Simulation summary

Crystal & Method & Remark & Result \\
\hline
Ge(001) covered by GeO2 & r2SCAN+rVV10 & not checked against measurements & ion-clamped dielectric constant of the film perpendicular to its plane 2.52 \\
CuPd(110)–LaOBr(001) (matlockite type) interface & r2SCAN+rVV10 with HSE06 band edges & - & φ_Bn 1.64 eV \\
PdCoO2(0001) (R-3m)/MnF2(101) (P42/mnm) Schottky contact & r2SCAN+rVV10 with HSE06 band edges & this method failed a lab check: a barrier's change between two metals on one substrate & φ_Bn 2.37 eV; φ_Bp 2.45 eV \\
IrO2(100) (P42/mnm)/AgInTe2(110) (I-42d) Schottky contact & r2SCAN+rVV10 with HSE06 band edges & this method failed a lab check: a barrier's change between two metals on one substrate & φ_Bn 0.85 eV; φ_Bp -0.05 eV \\